HSE06 ΔSCF on r2SCAN+rVV10 geometries gives a surface Ga atom (bonded to 3 N, and to I of the adsorbate; level with the adsorbate-free surface's top heavy atom) beside reacted SiH2I2 (split into H2ISi (on Ga and N) and I (on Ga)) on bare GaN(10-10) surface (coverage 1.01 per nm²) (remark: its lab check passed, but had no case like this; its calibration, in a metal, may not carry over; other products may be lower) a Ga 2p3/2 core ionization energy (relative to the vacuum level of the surface with no adsorbate, calibrated using one experimental peak) of 1122.44 eV.